First-principles data

DFT-r2SCAN gives NbRuFeIn [F4̄3m] (biaxially strained by +1.5% in the (001) plane) an average volume per atom of 15.4 Å^3/atom.

rVV10 predicts that uranic oxide [P6/mmm] has a bulk elastic modulus of 195 GPa.

DFT-r2SCAN gives BaV2PbO6 [P4/mmm] a magnetic moment per atom of 0.20 Bohr magnetons per atom.

PET-MAD-S 1.6 (machine-learned potential) gives In₄Ga₂P₃As₃ [P4̄m2] a formation enthalpy of -0.39 eV/atom.

SevenNet-0+D3(BJ) (machine-learned potential) gives In5Ga2P5As2 [Imm2] a bulk elastic modulus of 65 GPa.

RPA@r²SCAN predicts that Zr4C [Pm-3m] has a formation enthalpy of -0.29 eV/atom.

DFT-HSE06 predicts that cubic Laves phase HfW₂ (using the TaW₂ cell parameters) has a calculated bandgap energy of 0.00 eV.

PET-OMAD-S (machine-learned potential) gives CuInGa4Se8 [P-42m] a bulk elastic modulus of 40 GPa.

SevenNet-0 (machine-learned potential) predicts that K₂SrPbSn₂O₇ [P3] has a wavenumber of the lowest-lying optical phonon at the Brillouin zone centre (negative if imaginary) of -78.15 cm^-1.

PBEsol+SOC gives ZrNi8 [I4/mmm] a D(E) averaged from about 0.2 eV below to about 0.2 eV above EF of 1.352 states/eV per atom, a maximum local spin moment of 0.289 μB and a maximum magnitude of the site-projected orbital moment of 0.024 μB.

HSE06+D3 gives C₃H₃N₇O₃ [P1̄] a calculated bandgap energy of 4.43 eV.

DFT-PBEsol predicts that Be₈CoIrAl₂ [P4̄m2] (at a pressure of 6 GPa) (remark: doubtful) has a me* of 0.37 mₑ.

DFT-HSE06 predicts that Pb₅Cd₂Se₂Te₅ [R3m] has a calculated bandgap energy of 0.75 eV.

SevenNet-0 (machine-learned potential) predicts that La₂YMn₄Sn₄ [Immm] (remark: not the ground state) has an average volume per atom of 23.6 Å^3/atom.

DFT-PBEsol predicts that CdSn4Se5 [I4/m] (-1.5% biaxial strain in the (001) plane) has an average volume per atom of 24.9 Å^3/atom.

DFT-PBEsol gives lead(II) zirconate [P4mm] a me* of 0.33 mₑ.

DFT-PBEsol gives Au₂CoSn [P4/mmm] a D(E) averaged from about 0.2 eV below to about 0.2 eV above EF of 1.260 states/eV per atom, an average Fermi velocity of 2.574 10⁵ m/s, a spin polarization P close to the Fermi level of -71.20 % and a maximum local spin moment of 1.589 μB.

DFT-r2SCAN predicts that La₂FePdGe₄ [Amm2] (FM ordering) has a D(E) averaged from about 0.4 eV below to about 0.4 eV above EF of 0.499 states/eV per atom, a spin polarization P close to the Fermi level of -21.46 % and a maximum local spin moment of 2.413 μB.

PET-OMat-S (machine-learned potential) gives Ru₄IrCo [P3m1] (uniaxial strain ∥ [112̄0]: -2.4%) an E_strain of 11.04 meV per atom and an axial stress under uniaxial loading (tensile positive) of -11.38 GPa.

DFT-PBEsol gives Cr₂FeGaN [P4/mmm] (biaxially strained by +2.4% in the (001) plane) an E_strain of 19.42 meV per atom and an average in-plane normal stress (+ tensile, − compressive) of 11.69 GPa.

DFT-r2SCAN gives Cd2SnSeTe2 [Immm] (on the lattice of Pb2SnSeTe2) a D(E) averaged from about 0.2 eV below to about 0.2 eV above EF of 0.223 states/eV per atom.

DFT (LDA) predicts that Mo₅Ge₃ [I4/mcm] has a D(E) averaged from about 0.4 eV below to about 0.4 eV above EF of 0.673 states/eV per atom.

r²SCAN+D3(BJ) predicts that SnH3Cl [Cmc21] has a me* of 0.49 mₑ.

DFT-r2SCAN gives Zr₃ZnN₂ [P6₃/mmc] a calculated bandgap energy of 0.00 eV.

DFT-r2SCAN predicts that ScInPbI6 [P312] has an average volume per atom of 44.3 Å^3/atom.

PET-OMat-S (machine-learned potential) predicts that HfTiSe4 [C2/c] (remark: doubtful: it includes the strain energy of another functional's geometry) has a ΔE vs. C2/m order of -0.066 meV per atom.

DFT-HSE06 gives BaNb5O8 [P4/m] (+0.75% biaxial strain in the (001) plane) a D(E) averaged from about 0.4 eV below to about 0.4 eV above EF of 0.128 states/eV per atom, an E_strain of 1.881 meV per atom and an average in-plane normal stress (+ tensile, − compressive) of 2.983 GPa.

DFT-r2SCAN predicts that RuIrO4 [Pmn21] (-1.2% biaxial strain in the (001) plane) has an E_strain of 3.194 meV per atom and an average in-plane normal stress (+ tensile, − compressive) of -3.927 GPa.

BEEF-vdW predicts that Fe₃Co [P2/m] has a D(E) averaged from about 0.2 eV below to about 0.2 eV above EF of 0.485 states/eV per atom, an average Fermi velocity of 4.436 10⁵ m/s, a spin polarization P close to the Fermi level of -34.90 % and a maximum local spin moment of 2.563 μB.

DFT-r2SCAN gives Heusler TiRu2Al [Fm-3m] a formation enthalpy of -0.84 eV/atom.

DFT-PBEsol gives Ag₃VS₃Te [R3m] an elastic constant C13 of 21.50 GPa, an elastic constant C33 of 30.45 GPa, an elastic constant C44 of 15.21 GPa, a Voigt-Reuss-Hill Poisson ratio ν_VRH of 0.316, a vL (polycrystal) of 3.007 km s⁻¹ and a transverse elastic wave velocity in the polycrystal of 1.560 km s⁻¹.

r²SCAN+D3(BJ) predicts that AgNCO [P2₁/m] (at a pressure of 4.5 GPa) has a calculated bandgap energy of 3.42 eV.